Calculations on a neutral oxygen monovacancy (4-fold site) in AuLaO₃ [P2₁/m] (30-atom cell, μ_i = μ_i(pure element)) with BLYP (remark: doubtful: it includes the strain energy of another functional's geometry) yield an E_f of 2.12 eV.

With PET-OMat-S (machine-learned potential), we obtain for the (112̄0) surface plane of Zn₂RhBa [R3m] (4.4-Å-thick slab) an E_surf of 0.59 J/m2.